First-principles data

Al2O3(0001) (α phase, clean surface), Cl atom (bonded to Ta, and to Al of the surface; one of 3 alike) of intact adsorbed TaCl5, adsorbed at a surface density of 0.73 × 10¹⁴ per cm² by PBEsol ΔSCF on r2SCAN+rVV10 geometries (remark: its lab check passed, but had no case like this) -> chlorine 2p3/2 ionisation energy referred to the adsorbate-free surface's vacuum level after calibration against a single measured line 204.76 eV
bare AlN (10-10) substrate, Cl atom (bonded to Zr, and to Al of the surface; one of 4 alike) of intact adsorbed ZrCl4, adsorbed at a surface density of 1.08 × 10¹⁴ per cm² by r2SCAN ΔSCF on r2SCAN+rVV10 geometries (remark: its lab check passed, but had no case like this) -> chlorine 2p3/2 ionisation energy referred to the adsorbate-free surface's vacuum level after calibration against a single measured line 204.40 eV
hydroxylated m-HfO2(001) slab with 7.6 bridge-bonded OH per nm² of surface, Cl atom (in Cl3Hf; bonded to Hf, and to Hf of the surface; accepting an H bond from O) of the adsorbed product of the step O-H* + HfCl4 → O-HfCl3* + HCl, adsorbed at a surface density of 0.95 × 10¹⁴ per cm² by HSE06 ΔSCF on r2SCAN+rVV10 geometries (remark: its lab check passed, but had no case like this; the product may have lower forms) -> chlorine 2p3/2 ionisation energy referred to the adsorbate-free surface's vacuum level after calibration against a single measured line 204.21 eV
clean Mo(110) surface, Cl atom (bonded to Ta, and to 2 Mo of the surface; one of 2 alike) of intact adsorbed TaCl5, adsorbed at a surface density of 0.89 × 10¹⁴ per cm² by PBEsol ΔSCF on r2SCAN+rVV10 geometries (remark: its lab check passed, but had no case like this; at best metastable, as a reacted form is lower) -> EB(Cl 2p3/2) (EF = 0, calibrated to one experimental line) 199.23 eV
(0001) surface of β-Si3N4 with NH2 and NH coverages of 6.0 and 6.0 nm⁻², Cl atom (in Cl5Si2; bonded to Si; one of 5 alike) of the adsorbed product of the step N-H* + Si2Cl6 → N-Si(SiCl3)Cl2* + HCl (SiCl3 = trichlorosilyl), adsorbed at a surface density of 0.67 × 10¹⁴ per cm² by PBEsol ΔSCF on r2SCAN+rVV10 geometries (remark: its lab check passed, but had no case like this; the product may have lower forms) -> chlorine 2p3/2 ionisation energy referred to the adsorbate-free surface's vacuum level after calibration against a single measured line 204.67 eV
clean amorphous InGaZnO4 surface, Cl atom (bonded to B, and to Ga of the surface) of intact adsorbed BCl3, adsorbed at a surface density of 0.86 × 10¹⁴ per cm² by PBEsol ΔSCF on r2SCAN+rVV10 geometries (remark: its lab check passed, but had no case like this; one small patch, and a learned potential made the glass; partly dissociated, with a bond stretched by over 18%; at best metastable, as a reacted form is lower) -> chlorine 2p3/2 ionisation energy referred to the adsorbate-free surface's vacuum level after calibration against a single measured line 205.17 eV
bare RuAl (110) substrate, Cl atom (bonded to Al and 2 Ru of the surface) of reacted TaCl5 (split into Cl4Ta (on Al and Ru) and Cl (on Al and Ru)), adsorbed at a surface density of 1.00 × 10¹⁴ per cm² by r2SCAN ΔSCF on r2SCAN+rVV10 geometries (remark: its lab check passed, but had no case like this; other products may be lower) -> EB(Cl 2p3/2) (EF = 0, calibrated to one experimental line) 198.89 eV
Si(100)-(2×1), with one OH and one H on each dimer, and every OH on the same side of the row, Cl atom (in ClMoO2; bonded to Mo) of the adsorbed product of the step O-H* + MoO2Cl2 → O-MoO2Cl* + HCl, coverage 0.85 per nm² by PBEsol ΔSCF on r2SCAN+rVV10 geometries (remark: its lab check passed, but had no case like this; the product may have lower forms; less sure, as electrons probably drifted into a level that the hole pulls down) -> chlorine 2p3/2 ionisation energy referred to the adsorbate-free surface's vacuum level after calibration against a single measured line 203.99 eV